* ordered Hf0.5Zr0.5O2 in Pc, #7, Sc replacing Hf neighboring a vacancy on the O sublattice, polar orthorhombic phase, Hf and Zr in alternate (001) planes, charge 0, spin 1/2, on the O site with 2 Hf and 1 Zr at a mean 2.11 Å, about C1 symmetry, nucleus: Hf with 6 O at 2.02 to 2.22 Å, 3.61 Å from the atom with the most spin: DD-PBE0 on HSE06 geometries (remark: the isotropic part lacks core polarization) ¹⁷⁷Hf Fermi contact hyperfine interaction 60.3 MHz, axial part (A∥ − A_iso)/2 of the ¹⁷⁷Hf hyperfine tensor 8.14 MHz
* monoclinic HfO2 in P21/c, Zr on Hf's site next to interstitial O, charge +1, spin 1/2, about C1 symmetry, nucleus: Hf with 7 O at 2.05 to 2.26 Å, 3.22 Å from the atom with the most spin: DD-PBE0 on HSE06 geometries (remark: this charge is never the stable one; the isotropic part lacks core polarization) ¹⁷⁷Hf Fermi contact hyperfine interaction -5.39 MHz, axial part (A∥ − A_iso)/2 of the ¹⁷⁷Hf hyperfine tensor 0.39 MHz
* α-Al2O3 in R-3c, Cl on O's site next to Hf on Al's site, charge +1, spin 1/2, about C1 symmetry, nucleus: Hf with 5 O at 2.00 to 2.22 Å and 1 Cl at 2.37 Å, part of the defect and with the most spin: r2SCAN on HSE06 geometries (remark: hardly checked against measurements for such a metal; the orbital term is left out, and may be large; the isotropic part lacks core polarization) ¹⁷⁷Hf Fermi contact hyperfine interaction -46.8 MHz, axial part (A∥ − A_iso)/2 of the ¹⁷⁷Hf hyperfine tensor -15.1 MHz
* cubic Y2O3 in Ia-3, #206, Hf replacing Y neighboring an O self-interstitial, charge 0, spin 1/2, on the Y site with 6 O at a mean 2.28 Å, about C1 symmetry, nucleus: Hf with 7 O at 2.11 to 2.23 Å, part of the defect, 2.11 Å from the atom with the most spin: PBEsol on HSE06 geometries (remark: this charge is never the stable one; the isotropic part lacks core polarization) ¹⁷⁷Hf Fermi contact hyperfine interaction -20.2 MHz, axial part (A∥ − A_iso)/2 of the ¹⁷⁷Hf hyperfine tensor -0.74 MHz
* w-AlN, Hf replacing Al neighboring Ti replacing Al, charge -1, spin 3/2, about C1 symmetry, nucleus: Hf with 4 N at 2.02 to 2.15 Å, part of the defect, 2.75 Å from the atom with the most spin: HSE06 (remark: hardly checked against measurements for such a metal; the ground state is unsure; the orbital term is left out, and may be large; the isotropic part lacks core polarization) ¹⁷⁷Hf Fermi contact hyperfine interaction 53.8 MHz, axial part (A∥ − A_iso)/2 of the ¹⁷⁷Hf hyperfine tensor 9.44 MHz
* HfSiO4 in I41/amd, Si on Hf's site next to a vacancy of Hf, charge 0, spin 1, about C1 symmetry, nucleus: Hf with 8 O at 1.99 to 2.37 Å, 2.37 Å from the atom with the most spin: DD-PBE0 on HSE06 geometries (remark: the isotropic part lacks core polarization) ¹⁷⁷Hf Fermi contact hyperfine interaction -5.79 MHz, axial part (A∥ − A_iso)/2 of the ¹⁷⁷Hf hyperfine tensor -0.25 MHz
* α-quartz SiO2 in P3221, #154, Hf replacing Si neighboring Na in an interstitial position, charge 0, spin 1/2, about C1 symmetry, nucleus: Hf with 4 O at 1.95 to 2.03 Å, part of the defect and with the most spin: r2SCAN on HSE06 geometries (remark: hardly checked against measurements for such a metal; this charge is never the stable one; the orbital term is left out, and may be large; the isotropic part lacks core polarization) ¹⁷⁷Hf Fermi contact hyperfine interaction 664 MHz, axial part (A∥ − A_iso)/2 of the ¹⁷⁷Hf hyperfine tensor 4.47 MHz